Simulation summary

[ωB97X-D3(BJ)] gaseous SiMe2(OH)2, name: dihydroxydimethylsilane: Hirshfeld charge of the silicon atom = 0.48 e, q_Hirshfeld per Me ligand = -0.08 e, Hirshfeld partial charge of each hydroxide ligand = -0.16 e
[ωB97X-D3(BJ)] gaseous Si(vinyl)F2, name: difluoro(vinyl)silicon: Hirshfeld charge of the silicon atom = 0.44 e, net charge on the vinyl ligand from Hirshfeld population analysis = -0.05 e, per-atom F Hirshfeld charge = -0.20 e, Si Hirshfeld spin population = 0.73, Hirshfeld spin population on the ethenyl ligand = 0.14, Hirshfeld spin population on each F atom = 0.06
[ωB97X-D3(BJ)] gaseous SiF2(SMe), name: difluoro(methanethiolato)silicon: Hirshfeld charge of the silicon atom = 0.40 e, per-atom F Hirshfeld charge = -0.20 e, Hirshfeld charge on the methanethiolato ligand = -0.01 e, Si Hirshfeld spin population = 0.69, Hirshfeld spin population on each F atom = 0.07, Hirshfeld spin population on the methanethiolato ligand = 0.19
[ωB97X-D3(BJ)] gaseous SiFCl2I⁺, doublet, cation of: dichlorofluoroiodosilane: Hirshfeld charge of the silicon atom = 0.47 e, Hirshfeld charge of the fluorine atom = -0.14 e, lowest Cl Hirshfeld atomic charge = 0.04 e, highest Hirshfeld charge on any Cl atom = 0.05 e, Hirshfeld charge of the iodine atom = 0.57 e, Si Hirshfeld spin population = 0.02